DFT results

We ran r2SCAN+U on Sr7CaCo3Fe5O24 [#8] and found that its ⟨V_Bader⟩(Sr) is 15.0 Å^3, its ⟨V_Bader⟩(Ca) is 12.0 Å^3, its ⟨V_Bader⟩(Co) is 6.9 Å^3, its ⟨V_Bader⟩(Fe) is 6.6 Å^3 and its ⟨V_Bader⟩(O) is 11.8 Å^3. When CaIr2Ge2 [#129] is calculated with r2SCAN meta-GGA, the ⟨V_Bader⟩(Ca) is 13.0 Å^3, the ⟨V_Bader⟩(Ir) is 23.3 Å^3 and the ⟨V_Bader⟩(Ge) is 15.2 Å^3. We ran r2SCAN+rVV10 on KSb2Cl7 [#2] and found that its ⟨V_Bader⟩(K) is 22.2 Å^3, its ⟨V_Bader⟩(Sb) is 20.4 Å^3 and its ⟨V_Bader⟩(Cl) is 31.8 Å^3. When KLiO [Pnma] is calculated with r2SCAN meta-GGA, the ⟨V_Bader⟩(K) is 19.9 Å^3, the ⟨V_Bader⟩(Li) is 3.3 Å^3 and the ⟨V_Bader⟩(O) is 21.6 Å^3. When Ba2CaPt7B2 [R-3m] is calculated with r2SCAN meta-GGA, the ⟨V_Bader⟩(Ba) is 22.3 Å^3, the ⟨V_Bader⟩(Ca) is 12.4 Å^3, the ⟨V_Bader⟩(Pt) is 20.7 Å^3 and the ⟨V_Bader⟩(B) is 6.3 Å^3. We ran r2SCAN meta-GGA on K2EuF6 [#71] and found that its ⟨V_Bader⟩(K) is 18.6 Å^3, its ⟨V_Bader⟩(Eu) is 13.4 Å^3 and its ⟨V_Bader⟩(F) is 15.5 Å^3. When Ca8Ir2Ga [#12] is calculated with r2SCAN meta-GGA, the ⟨V_Bader⟩(Ca) is 18.4 Å^3, the ⟨V_Bader⟩(Ir) is 56.8 Å^3 and the ⟨V_Bader⟩(Ga) is 61.8 Å^3. When C12H12F4I2N2 [#2] is calculated with r2SCAN+rVV10, the ⟨V_Bader⟩(C) is 8.6 Å^3, the ⟨V_Bader⟩(H) is 6.5 Å^3, the ⟨V_Bader⟩(N) is 9.3 Å^3, the ⟨V_Bader⟩(I) is 44.0 Å^3 and the ⟨V_Bader⟩(F) is 15.3 Å^3. We ran r2SCAN+rVV10 on K2AuCl4 [#123] and found that its ⟨V_Bader⟩(K) is 20.4 Å^3, its ⟨V_Bader⟩(Au) is 24.2 Å^3 and its ⟨V_Bader⟩(Cl) is 31.3 Å^3. We ran r2SCAN meta-GGA on La3Al2 [#127] and found that its ⟨V_Bader⟩(La) is 30.4 Å^3 and its ⟨V_Bader⟩(Al) is 33.3 Å^3. We ran r2SCAN+rVV10 on KTe2I8 [#12] and found that its ⟨V_Bader⟩(K) is 26.4 Å^3, its ⟨V_Bader⟩(Te) is 24.9 Å^3 and its ⟨V_Bader⟩(I) is 48.5 Å^3. We ran r2SCAN meta-GGA on Pd12Pt3Zn [#123] and found that its ⟨V_Bader⟩(Pd) is 14.7 Å^3, its ⟨V_Bader⟩(Pt) is 16.9 Å^3 and its ⟨V_Bader⟩(Zn) is 11.1 Å^3. When NaLiBa2Br6 [P21/c] is calculated with r2SCAN+rVV10, the ⟨V_Bader⟩(Na) is 8.9 Å^3, the ⟨V_Bader⟩(Li) is 3.9 Å^3, the ⟨V_Bader⟩(Ba) is 27.2 Å^3 and the ⟨V_Bader⟩(Br) is 38.8 Å^3. We ran r2SCAN meta-GGA on BaCu4Si2 [#140] and found that its ⟨V_Bader⟩(Ba) is 23.5 Å^3, its ⟨V_Bader⟩(Cu) is 13.3 Å^3 and its ⟨V_Bader⟩(Si) is 18.1 Å^3. We ran r2SCAN meta-GGA on Sc12MgCo5 [#71] and found that its ⟨V_Bader⟩(Sc) is 15.0 Å^3, its ⟨V_Bader⟩(Mg) is 32.9 Å^3 and its ⟨V_Bader⟩(Co) is 26.5 Å^3. When Y4CrGa12 [Im-3m] is calculated with r2SCAN meta-GGA, the ⟨V_Bader⟩(Y) is 15.7 Å^3, the ⟨V_Bader⟩(Cr) is 14.5 Å^3 and the ⟨V_Bader⟩(Ga) is 20.2 Å^3.